crystal	symmetry	system	functional	result
ordered LiIn0.5Al0.5Te2	I-4, No. 82	light: 450, lifetime: 1, gap: HSE06, bands: semilocal	a photovoltaic cell's simulation (drift-diffusion, with HSE06's gap and AMSET on r²SCAN's bands)	cell efficiency under the laser at 450 nm 58.7 %; open-circuit voltage under the laser at 450 nm 1.89 V; short-circuit current per watt under the laser at 450 nm 358 mA/W; fill factor under the laser at 450 nm 87 %
LiInSe2	Pmc21	-	a photovoltaic cell's simulation (drift-diffusion, with HSE06's gap and AMSET on r²SCAN's bands)	cell efficiency under the laser at 450 nm 54.4 %; fill factor under the laser at 450 nm 86 %; short-circuit current per watt under the laser at 450 nm 355 mA/W; open-circuit voltage under the laser at 450 nm 1.78 V
Cu2In2MgS5	Cm, No. 8	-	a photovoltaic cell's simulation (drift-diffusion, with HSE06's gap and AMSET on r²SCAN's bands)	cell efficiency under the laser at 450 nm 24.6 %; fill factor under the laser at 450 nm 81 %; short-circuit current per watt under the laser at 450 nm 360 mA/W; open-circuit voltage under the laser at 450 nm 0.84 V